γ-P3N5 (Imm2), Ge substituting for P (4-fold site), 1 in 12 by DFT (r2SCAN) -> lattice constant a 2.633 Å, lattice parameter b 12.95 Å, lattice parameter c 4.452 Å, mean distance between the dopant and its 4 nearest neighbours 1.791 Å, ΔV_atom/V_atom 1.952 %
ordered Sn0.5Ge0.5O2 (Cmmm), (100) surface plane, 9.7 Å slab by MACE-MPA-0 (machine-learned potential) -> surface energy γ 1.03 J/m2
SnAl2CaO6 (R-3) by HSE06@PBE -> calculated band gap 5.83 eV
Sn3CuZr5 (P6_3/mcm) by DFT-PBE -> near-Fermi-level density of states (DOS, window half-width ≈ 0.4 eV) 0.786 states/eV per atom